Simulation summary

GaPtMgSc (#216)
functional: r2SCAN
wavelength (dip in reflectance): 450 nm
reflectance (dip in reflectance): 35 %

Y5RhS4 (I4/mmm)
functional: r2SCAN
wavelength (dip in reflectance): 530 nm
reflectance (dip in reflectance): 28 %

Ag5Mg4Y (#123)
functional: r2SCAN
wavelength (dip in reflectance): 570 nm
reflectance (dip in reflectance): 60 %

Pt3MgSr2As4 (#115)
functional: r2SCAN
wavelength (dip in reflectance): 420 nm
reflectance (dip in reflectance): 31 %

Hf2YP3 (#164)
functional: r2SCAN
wavelength (dip in reflectance): 600 nm
reflectance (dip in reflectance): 28 %

InAg2Sc2 (#127)
functional: r2SCAN
wavelength (dip in reflectance): 400 nm
reflectance (dip in reflectance): 42 %

V2Sc2C3 (#12)
functional: r2SCAN
wavelength (dip in reflectance): 450 nm
reflectance (dip in reflectance): 36 %

BaPt6Al12 (R-3m)
functional: r2SCAN
wavelength (dip in reflectance): 480 nm
reflectance (dip in reflectance): 51 %

Zn16IrSc2 (#160)
functional: r2SCAN
wavelength (dip in reflectance): 500 nm
reflectance (dip in reflectance): 53 %

ZnPt2NiSc4 (#166)
functional: r2SCAN
wavelength (dip in reflectance): 430 nm
reflectance (dip in reflectance): 27 %

Al2FeY6 (#189)
functional: r2SCAN
wavelength (dip in reflectance): 520 nm
reflectance (dip in reflectance): 40 %

Ba4CaLa3Te8 (R-3m)
functional: r²SCAN+rVV10
wavelength (dip in reflectance): 720 nm
reflectance (dip in reflectance): 8 %

Al2Ga3Zn3 (#2)
functional: r2SCAN
wavelength (dip in reflectance): 700 nm
reflectance (dip in reflectance): 83 %

NbTiSe4 (#12)
functional: r²SCAN+rVV10
wavelength (dip in reflectance): 480 nm
reflectance (dip in reflectance): 23 %

PdI2Br (Pmmn)
functional: r²SCAN+rVV10
wavelength (dip in reflectance): 440 nm
reflectance (dip in reflectance): 36 %

PtSr2Ge2 (#12)
functional: r2SCAN
wavelength (dip in reflectance): 620 nm
reflectance (dip in reflectance): 38 %

ordered Ba0.5Sr0.5Zn (#123)
functional: r2SCAN
wavelength (dip in reflectance): 650 nm
reflectance (dip in reflectance): 61 %

Pt4CuAl3 (I4/mmm)
functional: r2SCAN
wavelength (dip in reflectance): 490 nm
reflectance (dip in reflectance): 45 %

Ir2Ru3Nb3 (#47)
functional: r2SCAN
wavelength (dip in reflectance): 540 nm
reflectance (dip in reflectance): 59 %

Ga6PdY2 (#225)
functional: r2SCAN
wavelength (dip in reflectance): 430 nm
reflectance (dip in reflectance): 54 %

GaCrMo (#107)
functional: r2SCAN
wavelength (dip in reflectance): 470 nm
reflectance (dip in reflectance): 51 %

Ir3TiSc2 (#123)
functional: r2SCAN
wavelength (dip in reflectance): 480 nm
reflectance (dip in reflectance): 45 %

CoTeSe (#156)
functional: r²SCAN+rVV10
wavelength (dip in reflectance): 700 nm
reflectance (dip in reflectance): 47 %

InPt3Mg2 (#164)
functional: r2SCAN
wavelength (dip in reflectance): 520 nm
reflectance (dip in reflectance): 51 %

Fe15Ir (Pm-3m)
functional: r2SCAN
wavelength (dip in reflectance): 390 nm
reflectance (dip in reflectance): 47 %

Y3La4SrSe8 (#166)
functional: r²SCAN+rVV10
wavelength (dip in reflectance): 420 nm
reflectance (dip in reflectance): 6 %

Zn6Au2Zr (#12)
functional: r2SCAN
wavelength (dip in reflectance): 530 nm
reflectance (dip in reflectance): 60 %

AlMoNbTi (#99)
functional: r2SCAN
wavelength (dip in reflectance): 410 nm
reflectance (dip in reflectance): 54 %

SnGa3Ru4 (#123)
functional: r2SCAN
wavelength (dip in reflectance): 700 nm
reflectance (dip in reflectance): 25 %

Zn3Zr3Hf2 (#71)
functional: r2SCAN
wavelength (dip in reflectance): 390 nm
reflectance (dip in reflectance): 51 %

BaBiAs (C2/m)
functional: r²SCAN+rVV10
wavelength (dip in reflectance): 480 nm
reflectance (dip in reflectance): 35 %

BaYSn2 (P4/mmm)
functional: r2SCAN
wavelength (dip in reflectance): 540 nm
reflectance (dip in reflectance): 43 %